First-principles data

At the r2SCAN+rVV10 level, the potassium tin fluoride KSnF5 in P4/mmm, #123 shows an E_form of -2.9 eV/atom.